crystal	system	functional	remark	result
N diffusion along the coincidence interface of Rh(111) with N-terminated TiN(111)	commensurate 16:13 interface supercell, rotated 13.9°, TiN strained -0.4%/-0.4%	RPBE	the same calculation in r2SCAN missed its lab check; an idealized interface	diffusion barrier of interstitial N along [1̄01] 1.08 eV; diffusion barrier of interstitial N along [12̄1] 1.08 eV
N diffusion along the coincidence interface of Ir(111) with N-terminated wurtzite AlN(000-1)	commensurate 4:3 interface supercell, rotated 30°, AlN strained 1%/1%	DFT (PBEsol)	the same calculation in r2SCAN missed its lab check; an idealized interface	diffusion barrier of interstitial N along [1̄01] 0.79 eV; diffusion barrier of interstitial N along [12̄1] 0.79 eV
N grain-boundary diffusion in fcc Cu along the Σ5 (310)[001] symmetric tilt boundary	-	DFT (PBEsol)	the same calculation in r2SCAN missed its lab check	diffusion barrier of interstitial N along [001] 0.61 eV; diffusion barrier of interstitial N along [13̄0] 0.99 eV
N diffusion along the coincidence interface of Ru(0001) with N-terminated TiN(111)	matched at 16:13 surface cells, rotated by 13.9°, TiN strained by 0.3% and 0.3%	r2SCAN meta-GGA	this method missed its lab check; an idealized interface; some host atoms leave their sites in the lowest form	diffusion barrier of interstitial N along [21̄1̄0] 1.63 eV; diffusion barrier of interstitial N along [011̄0] 1.63 eV